| crystal | system | theory | remark | C_Q(⁶⁷Zn) [MHz] |
|---|---|---|---|---|
| a-InGaZnO4 cooled at a rate of 270 × 10¹² K/s | Zn atom (bonded to 4 O; 2.55 Å from the defect) at interstitial H (charge +1; as a hydroxyl; nearest metals Zn at 2.6 Å, Ga at 2.7 Å, In at 2.7 Å, Zn at 2.7 Å and Zn at 2.8 Å) | HSE06 on r2SCAN geometries | such values missed their lab check; a learned potential made the glass | -37.1 |